Calculated properties

## wurtzite GaN (space group P63mc), Ni on Ga's site, charge 0, spin 3/2, about C3v symmetry, nucleus: N with 1 Ni at 1.95 Å and 3 Ga at 1.95 Å, 1.95 Å from the atom with the most spin, mean of 4 alike
DFT-HSE06 results
integrated p spin density inside the atomic PAW sphere: 0.143 electrons

## α-quartz SiO2 (space group P3221), interstitial Pt, charge -1, spin 1/2, about C1 symmetry, nucleus: O with 2 Si at 1.60 to 1.86 Å and 1 Pt at 2.35 Å, 2.35 Å from the atom with the most spin
DFT-HSE06 results
remark: this charge is never the stable one
integrated p spin density inside the atomic PAW sphere: 0.153 electrons

## sapphire (Al2O3), C substituting for Al next to an Al vacancy (C_{Al}–V_{Al}), charge +1, spin 3/2, about C1 symmetry, nucleus: O with 3 Al at 1.87 to 1.94 Å, 5.13 Å from the atom with the most spin, mean of 2 alike
DFT-HSE06 results
remark: a state with opposed spins is lower; the ground state is unsure
integrated p spin density inside the atomic PAW sphere: 0.637 electrons

## baddeleyite-type HfO2, P substituting for O (P_{O}), charge 0, spin 1/2, on the O site with 3 Hf at a mean 2.08 Å, about C1 symmetry, nucleus: O with 4 Hf at 2.16 to 2.24 Å, 2.76 Å from the atom with the most spin
DFT-HSE06 results
remark: this charge is never the stable one
integrated p spin density inside the atomic PAW sphere: 0.051 electrons

## β-Si3N4 (space group P63/m), vacancy of Si next to interstitial O, charge +3, spin 1/2, about C1 symmetry, nucleus: N with 1 N at 1.35 Å and 2 Si at 1.79 to 1.89 Å, 1.35 Å from the atom with the most spin
DFT-HSE06 results
integrated p spin density inside the atomic PAW sphere: 0.152 electrons

## wurtzite ZnO (space group P63mc), vacancy of Zn next to interstitial H, charge 0, spin 1/2, about C1 symmetry, nucleus: O with 3 Zn at 1.90 to 1.91 Å, 3.46 Å from the atom with the most spin, mean of 2 alike
DFT-HSE06 results
integrated p spin density inside the atomic PAW sphere: 0.017 electrons

## β-Ga2O3 (space group C2/m), P on O's site, charge +2, spin 1/2, on the O site with 3 Ga at a mean 1.91 Å, about C1 symmetry, nucleus: O with 3 Ga at 1.85 to 1.95 Å, 2.76 Å from the atom with the most spin
DFT-HSE06 results
remark: this charge is never the stable one
integrated p spin density inside the atomic PAW sphere: 0.031 electrons

## monoclinic ZrO2, C substituting for O (C_{O}), charge +2, spin 1, on the O site with 3 Zr at a mean 2.09 Å, about C1 symmetry, nucleus: O with 3 Zr at 2.04 to 2.14 Å, 2.71 Å from the atom with the most spin
DFT-HSE06 results
remark: this charge is never the stable one; the ground state is unsure
integrated p spin density inside the atomic PAW sphere: 0.037 electrons

## wurtzite AlN, Al vacancy next to interstitial H (V_{Al}–H_{i}), charge +1, spin 3/2, about Cs symmetry, nucleus: N with 4 Al at 1.89 Å, 2.88 Å from the atom with the most spin, mean of 2 alike
DFT-HSE06 results
remark: a state with opposed spins is lower; the ground state is unsure
integrated p spin density inside the atomic PAW sphere: 0.033 electrons

## anatase TiO2 (space group I41/amd), Cu substituting for Ti (Cu_{Ti}), charge +1, spin 2, about Cs symmetry, nucleus: O with 1 Cu at 2.04 Å and 2 Ti at 2.08 to 2.15 Å, 2.04 Å from the atom with the most spin
DFT-HSE06 results
remark: a lower, rearranged state exists
integrated p spin density inside the atomic PAW sphere: 0.805 electrons

## InGaZnO4 (space group P2/m), Li substituting for Zn next to N substituting for O (Li_{Zn}–N_{O}), Ga and Zn ordered in rows, charge -1, spin 1/2, on the O site with 2 Ga and 2 Zn at a mean 2.03 Å, about Cs symmetry, nucleus: N with 2 Ga at 1.90 Å and 1 Zn at 1.96 Å, part of the defect and with the most spin
DFT-HSE06 results
integrated p spin density inside the atomic PAW sphere: 0.577 electrons

## rock-salt MgO, B substituting for Mg (B_{Mg}), charge 0, spin 1/2, about C3v symmetry, nucleus: O with 1 B at 1.53 Å and 5 Mg at 2.09 to 2.38 Å, 1.53 Å from the atom with the most spin, mean of 3 alike
DFT-HSE06 results
integrated p spin density inside the atomic PAW sphere: 0.020 electrons

## alpha-quartz GeO2, Ge vacancy (V_{Ge}), charge -1, spin 1/2, about C1 symmetry, nucleus: O with 2 Ge at 1.74 to 1.75 Å, 2.87 Å from the atom with the most spin
DFT-HSE06 results
remark: this charge is never the stable one
integrated p spin density inside the atomic PAW sphere: 0.013 electrons

## c-In2O3, Na substituting for In (Na_{In}), charge -1, spin 1/2, on the In site with 6 O at a mean 2.18 Å, about C1 symmetry, nucleus: O with 3 In at 2.16 to 2.40 Å and 1 Na at 2.48 Å, with the most spin
DFT-HSE06 results
remark: this charge is never the stable one
integrated p spin density inside the atomic PAW sphere: 0.667 electrons

## HfSiO4 (space group I41/amd), vacancy of O next to a vacancy of Si, charge -1, spin 1/2, about C1 symmetry, nucleus: O with 1 Si at 1.62 Å and 2 Hf at 2.25 to 2.27 Å, 2.22 Å from the atom with the most spin
DFT-HSE06 results
remark: this charge is never the stable one
integrated p spin density inside the atomic PAW sphere: 0.069 electrons

## HfZrO4 (space group Pc), C on O's site, polar orthorhombic phase, Hf and Zr in alternate (001) planes, charge -1, spin 1/2, on the O site with 2 Hf and 2 Zr at a mean 2.19 Å, about C1 symmetry, nucleus: O with 2 Hf at 2.08 to 2.11 Å and 1 Zr at 2.14 Å, 4.27 Å from the atom with the most spin
DFT-HSE06 results
remark: this charge is never the stable one
integrated p spin density inside the atomic PAW sphere: 0.013 electrons